compound, symmetry, case, method, remark, workfunction [eV], experimental value
dititanium monoxide, -, "(10-11)-cut slab, about 11 Å thick, with Ag for the outermost Ti", GGA-PBE, -, 4.29, -
HfSnO4(010) surface, Cmmm, 3.4 Å film, GGA-PBEsol, -, 5.93, -
Sn4As3(10-11) surface, R-3m, 3.6 Å film, r²SCAN, -, 4.57, -
In2Sn(010) surface, C2/m, 6.7 Å film, GGA-PBEsol, -, 4.06, -
TiNb3C2N2(11-20) surface, P-6m2, 7.6 Å film, r²SCAN, -, 3.99, -
RuB2, Pmmn, "(100) surface, 4.3 Å film", r²SCAN+rVV10, -, 4.96, -
RuOCl2, -, "isolated sheet, under -1% of biaxial strain in its plane", GGA-PBE, -, 5.63, -
RuNiSi4(101) surface, P4/mmm, 6.4 Å film, r²SCAN, -, 5.12, -
B2 ScAl(110) surface, -, 16.6 Å film, GGA-PBEsol, -, 3.78, -
delta1-molybdenum mononitride(11-20) surface, -, 10.0 Å film, DFT-LDA, -, 4.63, MoN (phase not stated): work function 5.33 eV (capacitor top electrode material)
RuIr(11-20) surface, R-3m, 8.1 Å film, DFT-LDA, -, 4.63, -
Pt2Ni3, -, "(100) film, about 8 Å thick ({211} on the underlying cubic axes), with Mn for the outermost Pt", optB88-vdW, -, 4.53, -
NbSn2S4Se2, Cm, "isolated sheet, 2 layers", r²SCAN, doubtful, 5.65, -
rutile rhodium(IV) oxide(100) surface, -, 8.9 Å film, GGA-PBEsol, -, 6.35, -
NiAl, -, "(110) film, about 8 Å thick", GGA-PBEsol, -, 4.80, -
HfPdBi(110) surface, I4mm, 9.6 Å film, GGA-PBE, -, 3.95, -
Al3Ag(111) surface, Pm-3m, 4.7 Å film, GGA-PBEsol, -, 4.31, -
TaInSe2(11-20) surface, P-6m2, 10.2 Å film, GGA-PBEsol, -, 4.24, -
Pb3Si5(11-20) surface, R3m, 6.4 Å film, DFT-LDA, -, 4.50, -
WMoSi4(100) surface, Cmmm, 4.6 Å film, GGA-PBE, -, 4.27, -
AgAl(11-20) surface, R-3m, 5.8 Å film, GGA-PBEsol, -, 4.01, -
D022 titanium trialuminide(100) surface, -, 11.5 Å film, BLYP, -, 3.96, -
TiSi2-type titanium digermanide(010) surface, -, 10.7 Å film, rev-vdW-DF2, -, 4.78, -
Hf2Ti7(010) surface, Amm2, 13.6 Å film, GGA-PBE, -, 4.17, -
ZrTiNiSi3, Amm2, "(010) surface, 5.6 Å film", RPBE, -, 3.90, -
Sb2SeTe2, -, "Bi_Se center in a sheet, under +1.2% of biaxial strain in its plane, 1 in 7", GGA-PBE, -, 4.84, -
chromium diantimonide(001) surface, Pnnm, 6.3 Å film, GGA-PBE, -, 4.04, -
La3Pb7(100) surface, Cmmm, 7.1 Å film, GGA-PBEsol, -, 3.71, -
Be2Cr, P63/mmc, "(10-10) surface, 3.6 Å film", DFT-LDA, doubtful, 4.79, -
Cu3Sn(0001) surface, P63/mmc, 4.2 Å film, GGA-PBEsol, -, 4.48, -
chromium disilicide(110) surface, I4/mmm, 13.1 Å film, GGA-PBE, doubtful, 4.21, "CrSi2 (C40, P6222): work function 3.9 eV"
Au2InGa2, -, "(0001)-cut slab, about 13 Å thick (on the ordered crystal's own axes)", DFT-LDA, -, 4.38, -